Computed values

With r2SCAN meta-GGA, we obtain for Mg substituting for Al at the (110) antiphase boundary in NiAl intermetallic in Pm-3m (displacement vector 1/2[1-11], after lateral displacement from the ideal structure) a QTAIM charge of Mg in the site adjacent to the fault plane of 1.58 e, a distance between magnesium and its closest atom, for Mg on the site nearest the fault plane of 2.532 Å, a Bader charge on Mg in the bulk-like region far from the fault of 1.60 e, a d$_{NN}$(Mg) far from the fault of 2.546 Å and a relaxation volume far from the fault of 3.2 Å³. Calculations on cyclo[CCHCHCHCH] adsorbed on Si-terminated CoSi2(111) precovered with 16.1 Si per nm² (supercell area of 1.12 nm²) with optB88-vdW//rev-vdW-DF2 (remark: the same calculation in rev-vdW-DF2 missed its lab check on clean surfaces) yield a formation energy w.r.t. CH$_4$(g) + H$_2$(g) of 5.78 eV and a weakening of adsorption relative to the clean surface (positive if weaker) of 0.13 eV. Calculations on a pair of neutral Rb and Tl atoms in vacuum (lowest state found, positive when the dipole vector (− to +) points toward Tl) with scalar-relativistic r2SCAN yield a dipole moment μ at an interatomic distance of 0.35 Å of -2.53 D, a dipole moment μ at an interatomic distance of 0.4 Å of -3.55 D, a dipole moment μ at an interatomic distance of 0.45 Å of -0.04 D, a dipole moment μ at an interatomic distance of 0.5 Å of 0.81 D, a dipole moment μ at an interatomic distance of 0.6 Å of -2.24 D and a dipole moment μ at an interatomic distance of 0.7 Å of -5.92 D. With r2SCAN meta-GGA, we obtain for an O atom (bonded to 2 In, 1 Ga and 1 Zn; to 1 In, 1 Ga and 1 Zn without the defect; 2.54 Å from the defect) at interstitial H (charge -1; as H on metal; nearest metals Zn at 1.6 Å, Zn at 1.7 Å, In at 3.2 Å, In at 3.2 Å and Ga at 3.3 Å) in amorphous InGaZnO$_4$ (a-InGaZnO$_4$) (remark: not checked against measurements; a learned potential made the glass; usually not the lowest form at this charge; without the cell's charged background, about 0.2 eV higher per unit of positive charge; with the core hole its sign may differ) an O 1s binding energy shift without final-state effects, relative to the O average in the defect-free film of 0.19 eV and an initial-state contribution to the O 1s binding energy shift, referenced to the same atom with no defect present of 0.14 eV. With harmonic transition-state theory on r2SCAN+rVV10//rev-vdW-DF2, we obtain for the decomposition of adsorbed SiH$_3$OC(CH$_3$)(CHC(CH$_3$)(O)) to adsorbed acetylacetonate and adsorbed SiH$_3$ on the silicon-terminated (011) face of RhSi in the MnP structure (indexed with b < a < c) (acac: acetylacetonate) (remark: the same calculation in rev-vdW-DF2 missed its lab check on barriers; DFT didn't follow the whole path) a log10 k$_b$ (s⁻¹ per site, unit coverages) at 300 °C of -0.1 and a log10 γ at 300 °C, γ = reaction probability per gas-surface collision of 0.0. Calculations on an In atom (bonded to 5 O at 2.06 to 2.36 Å) in amorphous 2:1:1 indium-gallium-zinc oxide (quenched, defect-free, sample ID 2) with r2SCAN with semicore states (remark: such values missed their lab check, which had only other elements; a learned potential made the glass) yield a C_Q(¹¹⁵In) of 263 MHz. Calculations on carbon at the oxygen position in sapphire (Al$_2$O$_3$) (spin-1/2 center with charge +3 and roughly C1 symmetry) with DD-PBE0 on HSE06 geometries yield a total aluminum spin population of 0.10 electrons, a total carbon spin population of 0.63 electrons and a total oxygen spin population of 0.27 electrons. Calculations on molybdenum in an interstitial position in α-GaN (overall spin moment 3 μB when the defect charge is +3, 2 μB when it is +2) with r2SCAN meta-GGA (remark: this method missed its lab check) yield a (2+/3+) CTL above the VBM of 1.02 eV and a (2+/3+) CTL below the CBM of 1.35 eV. Calculations on pseudomorphic Ti on Rh(110) with r2SCAN+rVV10 yield an ε$_∥$ relative to fcc (110) at the same atomic volume (+ tensile, − compressive) of -7.5 %. With HSE06-D3(BJ)//r2SCAN+rVV10, we obtain for the reaction Hf* + 4 F* + 2 SiH4(g) → Hf vacancy + HfH2F2(g) + 2 SiH3F(g) at a top Hf atom (originally bonded to 5 F and 1 O) on amorphous HfO$_2$ film surface carrying 6.7 fluorine atoms per nm² (1.19 nm² supercell) (remark: r2SCAN+rVV10 missed its lab check on which materials etch; one patch of a glass that a learned potential made; the surface is metastable, as it has a lower form) an energy of the overall reaction per atom removed of 6.09 eV. With rev-vdW-DF2, we obtain for CH$_3$Br(ads) on Si-terminated MoSi$_2$(112), tetragonal phase a d$_{min}$(Br–Si), adsorbate Br to surface Si of 2.88 Å, a max. C-H bond length (adsorbate) of 1.10 Å and a C–Br bond length in the adsorbate of 1.97 Å. With PBE0-D3(BJ) on r2SCAN+rVV10 geometries, we obtain for one Xe atom in hydrogenated amorphous carbon with 36 atomic percent hydrogen (simulated as C$_{96}$H$_{54}$) (lowest-energy interstitial site of one cell, centre 2.79 Å from the nearest pristine host atom, shortest contact with the host Xe···H 2.85 Å) (remark: not checked against measurements; the glass is a bond-switching model) an E$_{sol}$ (vs. free gas, < 0 if bound) of -0.38 eV. Calculations on oxygen vacancy (V_O) close to the interface between amorphous Al$_2$O$_3$ and amorphous InGaZn$_4$O$_7$ (z = 3.0 Å into a-Al$_2$O$_3$ (z = 0 at interface 1), bonding neighbors: 3 Al) with TASK (remark: one site in one model; shallow levels aren't counted; the defect moves or rebonds away from this site; a lower structure may be missing) yield a thermodynamically stable charge state for all Fermi levels in the gap of amorphous InGaZn$_4$O$_7$ of 2 e. With ωB97M-V/C-PCM//B3LYP-D4, we obtain for the aqueous cleavage of the Si-Si bond of Si(OSiH3)(SiH3)(OH)-SiH3 (a cluster model of silicon with oxygen) by HF (3 added explicit waters, c(etchant) = 1 mol/L, along the associative path) (remark: this method missed its lab check; in ωB97M-V/SMD it lies below a neighboring minimum, so is no barrier from that side) a ΔG‡(TS1) relative to separated reactants (Si–F formation + 2 H transfers, 25 °C) of 58.7 kJ mol⁻¹. Calculations on Pt(CH2CHCH) adsorbed on Si-terminated PtSi(011) (axes b < a < c) with r2SCAN+rVV10//rev-vdW-DF2 (remark: the same calculation in rev-vdW-DF2 missed its lab check) yield a formation energy (reference species: Pt(s), CH$_4$(g), H$_2$(g)) of 2.52 eV. With rev-vdW-DF2, we obtain for the (001) surface of HfSi in Pnma (outer planes as cut: Si/Hf/Hf/Si at depths of 0.0/0.1/1.4/1.5 Å, axes: 6.9 × 3.8 × 5.2 Å) (remark: not checked against measurements) a work function Φ of 4.26 eV. Calculations on H2 adsorbed on β-Si3N4(0001) with 6.0 OH and 6.0 NH per nm², carrying the product of O-H* + MoOF4 → O-MoOF3* + HF (A = 1.50 nm², P = 10 Pa) with transition-state theory on r2SCAN+rVV10 (remark: not checked against measurements; the precursor's own reaction is doubtful; the slab has a lower form) yield a lg θ$_{eq}$ for molecular adsorption at 250 °C, with no reactions considered of -8.1. Calculations on the gas-phase reaction GaH2(OMe) → GaH3 + HCHO with PBE0-D3(BJ) (remark: not checked against measurements; the saddle lies below the separated products) yield a one-step enthalpy of the transition state relative to the reactants at 298 K of 141.8 kJ mol⁻¹ and a S$_{TS}$ − S$_{reactants}$ at 298 K and 1 bar, single step of -5 J/(mol K). Calculations on the reaction CH2NH* → CH2N* + H* on Al/Ir-terminated IrAl(110) with rev-vdW-DF2 (remark: this method missed its lab check) yield an activation barrier relative to the adsorbed reactant of 1.14 eV and an apparent activation energy relative to the gas-phase reactant of -0.52 eV. With r2SCAN+rVV10, we obtain for Zr(NEtMe)4 adsorbed on Si(110), with one H on each top Si atom (coverage 0.60 × 10¹⁴ cm⁻², molecular state) a net QTAIM charge of the adsorbate of 0.00 e and a shift in the local vacuum level above the surface upon adsorption of -0.16 eV. Calculations on the complex formed by substitutional bismuth and a monovacancy in diamond-cubic Ge in Fd-3m (overall spin moment 2 μB when the defect charge is -1, 1 μB when it is -2) with HISS + one-dimensional multiphonon theory with HSE06 coupling (remark: the spin is unsure; from an extrapolated curve; such values missed their lab check badly, and real capture can be far faster) yield a direct MPE electron capture cross section at room temperature (initial charge -1) of 5.8e-20 cm². Calculations on a surface O atom (bonded to Si, and to Al of the adsorbate; 0.5 Å below the adsorbate-free surface's top heavy atom; one of 2 alike) beside the adsorbed product of the step O-H* + O-AlMe(OiPr)* → (O)2Al(OiPr)* + CH4 (earlier: AlMe2(OiPr) monomer binds at O-H and loses Me as CH4) on amorphous SiO$_2$ surface at a coverage of 4.1 OH per nm² (coverage = 0.69/nm2) with HSE06 ΔSCF on r2SCAN+rVV10 geometries (remark: its lab check passed, but had no case like this; one small patch, and a learned potential made the glass; the surface is metastable, as it has a lower form; the product may have lower forms) yield an O 1s core-level binding energy (CLBE, from the surface's pre-adsorption vacuum level, aligned to one measured peak) of 537.34 eV and a binding energy offset of the oxygen 1s photoemission peak from the substrate's own peak of -0.83 eV. Calculations on the reaction Al(C2H5)3Cl* + Ti(N(CH3)2)2Cl* → Ti(N(CH3)2)2(C2H5)Cl* + Al(C2H5)2Cl* on Al-terminated Al3Ti(110) with r2SCAN+rVV10//rev-vdW-DF2 (remark: the same calculation in rev-vdW-DF2 missed its lab check; may include the slab's own magnetism; only an estimate, as no saddle converged) yield a reaction barrier referenced to the separately adsorbed reactants of 1.04 eV. Calculations on the reaction HfI4 → HfI3* + I* at a full inhibitor layer of trimethoxy(propyl)silane (bound by Si(nPr)(OMe)3 → SiC6H15O3* + ½ H2; 1.9 per nm²) on bare Ru(0001) (1.57 nm² cell, gas at 10 Pa) with transition-state theory on rev-vdW-DF2//r2SCAN+rVV10 (remark: not checked against measurements; from a constrained structure, not a true saddle; the inhibitors move aside, over an unknown barrier; the top may be a constrained point on the way into the layer; with estimated vibrations) yield a decadic logarithm of the rate coefficient in s⁻¹ for reaction out of the adsorbed state at 250 °C of 11.8 and a log10 of the reaction probability at 250 °C of -1.2.